DFT results

r2SCAN meta-GGA gives Zn3CrS4 in P-43m a density of 3.90 g/cm³, an energy above competing phases of 119 meV/atom, a cohesive energy of 3.31 eV/atom and a states at Fermi level of 0.22 per eV per atom.